Calculated properties

* gaseous ReOF5, name: pentafluorooxorhenium: CCSD(T)//ωB97X-D3(BJ) (remark: not checked against measurements; a large triples correction) negative-ion vertical detachment energy 4.93 eV
* gaseous Hf(SiH3)(NMe2)3, name: tris(dimethylamido)(silyl)hafnium: ωB97M-V//ωB97X-D3(BJ) (remark: not checked against measurements; the ion is at best metastable) negative-ion vertical detachment energy 0.41 eV